First-principles data

- TiGeO4 [Cmmm]: DFT (r2SCAN) r2SCAN electronic dielectric constant 5.38